DFT results

the reaction RuCl2(CO)3(g) + 3/2 O2(g) → Ru(s) + 3 CO2(g) + Cl2(g) by ωB97M(2) with measured sublimation enthalpies (remark: the same calculation in ωB97M-V missed its lab check) -> reaction enthalpy at 298 K -5.43 eV
amorphous-phase Al2O3, reaction Al-O + NH3 → Al-NH2 + H-O of one molecule with one Al-O bond, at one 1.88 Å bond picked for a low transition state, with the attacked Al bonded to 5 O, and the leaving O to 3 Al at angles of 94° and 131° to the bond by r2SCAN+rVV10 (remark: barely checked against measurements; a learned potential made the glass; other bonds change too; probably about 0.2 eV too low, to judge by coupled cluster on molecules; the search is unsure in glasses with a metal; the attacked bond doesn't fully break) -> transition-state energy (relative to the free gas and the empty glass) 0.37 eV
amorphous Ta2O5 with 4.7 OH per nm², full inhibitor layer of aniline (bound by aniline + OH* → C6H6N* + H2O), 1.27 nm² cell, 3.9 molecules per nm² by ωB97M-V//r2SCAN+rVV10 (remark: r2SCAN+rVV10 missed its lab check on layers' densities and losses; one patch of a glass that a learned potential made; the full layer is unfavourable at 200 °C and 100 Pa; the slab has a lower form) -> mean reaction energy per molecule 0.06 eV, reaction energy of putting back the most weakly held molecule 0.26 eV
Si(111) covered by 1 ML H (one per top Si atom), etch step (*Si)3SiH + Cl2(g) → (*Si)3SiCl + HCl(g) (Cl2 replacing H), 1.15 nm² cell by transition-state theory on rev-vdW-DF2//r2SCAN+rVV10 (remark: r2SCAN+rVV10 missed its lab check on barriers; a lower path may exist) -> log10 of the rate of crossing the barrier in s⁻¹ (from the gas at 1 Torr, per free site, 25 °C) 1.3, log10 of the rate of crossing the barrier in s⁻¹ (from the gas at 1 Torr, per free site, 250 °C) 2.0, log10 of the rate of crossing the barrier in s⁻¹ (from the gas at 1 Torr, per free site, 600 °C) 2.6, log10 of the rate constant of crossing the barrier in s⁻¹ (from the adsorbed state, 25 °C) 7.3, log10 of the rate constant of crossing the barrier in s⁻¹ (from the adsorbed state, 250 °C) 9.6, log10 of the rate constant of crossing the barrier in s⁻¹ (from the adsorbed state, 600 °C) 10.9